SiH4 adsorbed on Ir(211) precovered with 14.6 F per nm², 1.09 nm² cell
functional: rev-vdW-DF2
remark: this method missed its lab check on clean surfaces; the layer rearranges into a lower form than its reference; it may split as it lands
adsorption energy E_ads (negative = bound): -0.83 eV

Zn(C2H5)2/Rh(111) with 1.9 acac nm⁻² preadsorbed, 1.57 nm² cell, acac: acetylacetonate
functional: RPBE//rev-vdW-DF2
remark: the same calculation in rev-vdW-DF2 missed its lab check on clean surfaces; an adsorbed state may be short-lived; only a state on top of the layer, and a chemisorbed one may have been missed; it may split as it lands
adsorption energy E_ads (negative = bound): 0.34 eV

BF3 on fluorinated m-ZrO2(-111), surface F density 18.0 × 10¹⁴ cm⁻², coverage 0.75 per nm², intact
functional: HSE06-D3//r2SCAN+rVV10
remark: not checked against measurements; the surface is metastable, as it has a lower form; a bond of the surface opens
adsorption energy (negative if bound): -0.55 eV

H2/Mo(110) with 2.3 acac nm⁻² preadsorbed, 1.75 nm² cell, acac: acetylacetonate
functional: RPBE//rev-vdW-DF2
remark: the same calculation in rev-vdW-DF2 missed its lab check on clean surfaces; the layer has a lower arrangement that the search missed
adsorption energy E_ads (negative = bound): -0.07 eV

SiH3Cl on CH2CHCH2-precovered (2.9 nm⁻²) Ni-terminated δ-Ni2Si(100), b<a<c, 1.05 nm² cell
functional: r2SCAN+rVV10//rev-vdW-DF2
remark: the same calculation in rev-vdW-DF2 missed its lab check on clean surfaces; the layer rearranges into a higher form than its reference, and a lower one may exist
adsorption energy E_ads (negative = bound): -1.17 eV

RuH2(PF3)4 on Ru(0001) with 10.1 preadsorbed H atoms per nm², 1.59 nm² cell
functional: optB88-vdW//rev-vdW-DF2
remark: the same calculation in rev-vdW-DF2 missed its lab check on clean surfaces; an adsorbed state may be short-lived; it may split as it lands; the search may have missed a lower arrangement of the layer
adsorption energy E_ads (negative = bound): -0.79 eV

aniline adsorbed on chlorinated α-Al2O3(0001), with 5.1 terminal Cl and 5.1 bridging OH per nm², coverage 0.73 per nm², intact
functional: r2SCAN+rVV10
remark: not checked against measurements; distant slab atoms move, so it may depend on the cell's size; at best metastable, as a reacted form is lower in r2SCAN+rVV10
adsorption energy (negative if bound): -0.87 eV

AlHCl2 adsorbed on the Al/Ru-terminated RuAl(110) surface
functional: RPBE//rev-vdW-DF2
remark: the same calculation in rev-vdW-DF2 missed its lab check; some starts fell apart, so it may be short-lived
adsorption energy E_ads (negative = bound): -2.13 eV
reaction energy of formation from solid aluminum, gaseous HCl and gaseous H2: -3.76 eV

BF3 adsorbed on monolayer WS2 (freestanding), coverage 0.72 per nm², intact
functional: HSE06-D3//r2SCAN+rVV10
remark: not checked against measurements
adsorption energy (negative if bound): -0.27 eV

PtF6 adsorbed on Si-terminated PtSi(011) (axes b < a < c) precovered with 5.7 I per nm², 1.58 nm² cell
functional: r2SCAN+rVV10//rev-vdW-DF2
remark: the same calculation in rev-vdW-DF2 missed its lab check on clean surfaces; the surface itself rearranges; includes a transfer of charge that depends on the cell, and is probably overstated; an adsorbed state may be short-lived; only a state on top of the layer, and a chemisorbed one may have been missed
adsorption energy E_ads (negative = bound): -2.90 eV

WCl5 on an unpassivated Si0.5Ge0.5(100) film surface, buckled dimers, primitive (2×2) reconstruction, coverage 0.82 per nm², intact
functional: rev-vdW-DF2//r2SCAN+rVV10
remark: the same calculation in r2SCAN+rVV10 missed its lab check; distant slab atoms move, so it may depend on the cell's size; one random arrangement of the alloy; at best metastable, as a reacted form is lower in r2SCAN+rVV10
adsorption energy (negative if bound): -1.84 eV

CO adsorbed on Ni/Si-terminated NiSi(111) precovered with 8.6 CO per nm², 1.16 nm² cell
functional: RPBE//rev-vdW-DF2
remark: the same calculation in rev-vdW-DF2 missed its lab check on clean surfaces; the layer rearranges into a higher form than its reference, and a lower one may exist
adsorption energy E_ads (negative = bound): 0.03 eV
ΔΔE_ads vs. clean surface (positive = weaker binding): 0.71 eV